First-principles data

r²SCAN+U gives the lithium calcium phosphide LiCaP (space group Pnma) a calculated density of 2.27 g cm⁻³ and a formation energy with respect to competing phases of -80 meV atom⁻¹.
DFT-r2SCAN predicts that the lanthanum osmium silicide La₃OsSi₂ (space group Pnma) has a V/N of 26.0 Å3/atom.
r²SCAN+U gives Li₂CoGeO₄ (space group Pc) a bulk modulus K of 89 GPa.
DFT-HSE06 gives Ba₃Fe₂Ge₄O₁₄ (space group C2) (remark: without scattering by spins) a BTE-calculated a-axis lattice thermal conductivity κL at T = 300 K at the HSE06 level of 1.79 W m⁻¹ K⁻¹, a lattice thermal conductivity κb at 300 K from HSE06 BTE calculations of 1.81 W m⁻¹ K⁻¹, a κL,c (300 K, BTE, HSE06) of 2.50 W m⁻¹ K⁻¹, a Tr(κL)/3 of the isotope-pure crystal at 300 K from the phonon Boltzmann equation with HSE06 of 2.04 W m⁻¹ K⁻¹ and a maximum directional lattice thermal conductivity κ_lat at T = 300 K (BTE with HSE06 force constants) of 2.51 W m⁻¹ K⁻¹.
DFT-r2SCAN gives TlICl₄ (space group Fddd) a formation enthalpy of -0.60 eV atom⁻¹.
DFT-r2SCAN predicts that CdInPS (space group R3m) has a largest principal value of the r2SCAN BTE lattice thermal conductivity tensor at 300 K of 18.90 W m⁻¹ K⁻¹.
Measurements on SrCu2O2 (I41/amd) find an optical gap of 3.3 eV (tetragonal, direct, approximate). DFT-HSE06 gives the strontium copper oxide SrCu₂O₂ (space group I4₁/amd) a computed bandgap energy of 3.12 eV.
DFT-r2SCAN predicts that Hf3TaAl2C2 (space group P3m1) has a total magnetic moment per atom of 0.00 μB/atom.
strained cells' levels (r²SCAN, without spin-orbit coupling) predicts that Na₂GeS₃ (space group P2₁/c) has an electron deformation potential of 1.1 eV.
DFT-HSE06 predicts that the magnesium niobium nitride Mg₂NbN₃ (space group P2₁/c) has a computed bandgap energy of 2.37 eV.
DFT-r2SCAN gives the wurtzite MnSe(213̄0) surface an E_surf of 0.49 J m⁻².
r²SCAN, from the Fermi surface gives AuGeTe (space group Pmn21) a mean plasma frequency of 3.56 eV.